Computed values

We ran r2SCAN on ordered Mo$_{0.75}$W$_{0.25}$O$_3$ in Cm, #8 (remark: without LO-TO splitting) and found that its top zone-centre optical mode is 1027 1/cm. We ran rigid-ion Morse (force field) on Sn3GeO8 in P-4m2 (-1% biaxial strain in the (110) plane) and found that its strain-induced change in total energy is 2.044 meV per atom and its average in-plane stress (tensile positive) is -2.632 GPa. We ran PBEsol on W$_2$VSi$_2$C$_5$ in P3m1, #156 and found that its lowest Γ-point phonon frequency excluding acoustic modes (imaginary reported as negative) is 49.86 1/cm. When strontium pyroniobate (Sr$_2$Nb$_2$O$_7$) in C2/m, #12 is calculated with DSH, the calculated energy band gap is 7.6 eV. As measured, Sr2Nb2O7 (layered perovskite, Cmc21) has a band gap of 3.9 eV.